Computed values

At the r²SCAN+rVV10 level, a surface Ru atom (bonded to H and 9 Ru, and to C of the adsorbate; 1.2 Å below the adsorbate-free surface's top heavy atom) beside intact adsorbed CH3 on Ru(0001), with a quarter layer of O in hcp hollows (2×2) (coverage 0.99 per nm²) shows an internuclear distance of the ruthenium-hydrogen bond of 2.00 Å, a minimum Ru–Ru bond length of 2.58 Å, a largest bonded Ru–Ru distance of 2.72 Å and a Ru–C(ads) bond length of 2.33 Å.
At the ωB97M-V//r²SCAN+rVV10 level, the reaction O-H* + SiPh(OMe)3 → O-SiPh(OMe)2* + MeOH (SiPh(OMe)3 = trimethoxy(phenyl)silane) on a-SiO₂ with a surface OH coverage of 4.1 per nm² (1.45 nm² periodic slab model) (remark: not checked against measurements; one patch of a glass that a learned potential made; the slab has a lower form) shows a ΔE, separated reactants → adsorbed products of -1.53 eV, an energy of the separated products relative to the separated reactants of -1.04 eV and a ΔE_des (gaseous product) of 0.49 eV.